Mg14GaSn (space group P-6m2), neutral Mg vacancy (next to 12 Mg), 32-atom cell, from the pure elements by r2SCAN -> formation energy 0.97 eV
Zr2NbPt9 (space group P4/mmm), neutral Pt monovacancy (V_Pt) (site 3 of 4), relative to the pure elements, supercell of 24 atoms by HSE06 (remark: doubtful: it includes the strain energy of another functional's geometry) -> formation energy 2.45 eV